First-principles data

At the r2SCAN level, gallium arsenide in F-43m (compressed along the [100] axis, cell otherwise free to relax) shows a lowest phonon frequency (over a small supercell's wavevectors without the translations, negative if imaginary, at 18% compressive strain) of 1.83 THz.

According to r2SCAN, silica in P3121 (low-quartz structure, stretched by the same strain along both in-plane axes of (11-20), thickness free to change) (remark: past the first instability in r2SCAN) has a lowest phonon frequency (over a small supercell's wavevectors without the translations, negative if imaginary, at 26% biaxial strain) of -1.97 THz.

According to r2SCAN, tantalum nitride in P-6m2 (WC-type phase, under pure shear stress on (11-22) along [-1-123]) has a lowest phonon frequency (over a small supercell's wavevectors without the translations, negative if imaginary, at 24.5% shear strain) of 2.08 THz.

According to r2SCAN, ruthenium aluminide in Pm-3m (pure shear stress on the (110) plane in the [1-11] direction) has a lowest phonon frequency (over a small supercell's wavevectors without the translations, negative if imaginary, at 14% shear strain) of 2.31 THz and a lowest phonon frequency (over a small supercell's wavevectors without the translations, negative if imaginary, at 17.5% shear strain) of 1.25 THz.

At the r2SCAN level, copper in Fm-3m ([100] tensile test at a constant confining pressure of 4 GPa, other stresses relaxed, stress and strain measured from the hydrostatically compressed state) shows a lowest phonon frequency (over a small supercell's wavevectors without the translations, negative if imaginary, at 7.5% tensile strain) of 2.64 THz.

At the r2SCAN level, Si3N4 in P63/m (β-Si3N4-type structure, in uniaxial strain normal to (11-20), lateral lattice held) shows a lowest phonon frequency (over a small supercell's wavevectors without the translations, negative if imaginary, at 18% tensile strain) of 5.34 THz.

According to r2SCAN, LiNbO3 in R3c (LiNbO3-type structure, in tension along [10-11], other stresses relaxed) has a lowest phonon frequency (over a small supercell's wavevectors without the translations, negative if imaginary, at 8.1% tensile strain) of 2.72 THz and a lowest phonon frequency (over a small supercell's wavevectors without the translations, negative if imaginary, at 8.8% tensile strain) of 2.55 THz.

According to r2SCAN, MoSi2 in I4/mmm (C11b structure, in tension along [001], other stresses relaxed) has a lowest phonon frequency (over a small supercell's wavevectors without the translations, negative if imaginary, at 5% tensile strain) of 4.73 THz and a lowest phonon frequency (over a small supercell's wavevectors without the translations, negative if imaginary, at 7.5% tensile strain) of 3.17 THz.

According to r2SCAN, LiTaO3 in R3c (LiNbO3-type structure, in compression along [2-1-10], other stresses relaxed) has a lowest phonon frequency (over a small supercell's wavevectors without the translations, negative if imaginary, at 14% compressive strain) of 2.87 THz.

According to r2SCAN, CoSi2 in Fm-3m (fluorite-type structure, in tension along [110], other stresses relaxed) has a lowest phonon frequency (over a small supercell's wavevectors without the translations, negative if imaginary, at 10% tensile strain) of 1.63 THz and a lowest phonon frequency (over a small supercell's wavevectors without the translations, negative if imaginary, at 12.5% tensile strain) of 1.14 THz.